DFT results

crystal & space group & method & magnetisation μ0M in r2SCAN [T] \\
\hline
MnReBr2Cl4 & C2 & r²SCAN & 0.00 \\